A sheet of WReS4 (+0.5% biaxial strain in its plane) was studied in GGA-PBEsol, where its DOS within ~0.2 eV of E_F equals 0.487 states/eV per atom, its strain energy E_s equals 0.434 meV per atom and its mean in-plane 2D stress (positive = tensile) equals 0.601 N/m.

Within revPBE, CdMnO2 (space group R-3m, no. 166) (remark: not the ground state; doubtful) is found to have a DOS within ~0.2 eV of E_F of 0.153 states/eV per atom and a spin polarization near the Fermi level of 84.83 %.

VSbS3 (space group P3m1, no. 156) was studied in rev-vdW-DF2, where its DOS within ~0.2 eV of E_F equals 0.287 states/eV per atom, its spin polarization near the Fermi level equals 96.58 % and its maximum atom-resolved spin moment equals 1.851 μ_B.

Within GGA-PBEsol, Cu4SbAs (space group P4mm) (+2% uniaxial strain along [100], other dimensions held) is found to have a DOS within ~0.2 eV of E_F of 0.322 states/eV per atom, a strain energy E_s of 2.713 meV per atom and a stress along the uniaxial loading direction (positive for tension) of 3.131 GPa.